First-principles data

a-GaZnO (Ga:Zn = 1:5), Zn atom (bonded to 4 O at 1.93 to 2.08 Å), quenched, defect-free, sample ID 2
functional: r2SCAN with semicore states
remark: such values missed their lab check; a learned potential made the glass
quadrupole coupling C_Q of ⁶⁷Zn: 19.1 MHz